Formula	System	Method	Remark	Direct multiphonon capture cross-section at 300 K (hole capture at charge -1) [cm²]
zinc-blende GaP	V_Ga center, spin-polarized, total moment 3 μB at charge state 0 and 2 μB at charge state -1	HISS + one-dimensional multiphonon theory with HSE06 coupling	the spin is unsure; the carrier changes its orbital on the way; from an extrapolated curve; other routes probably dominate; such values missed their lab check badly, and real capture can be far faster	5.7e-17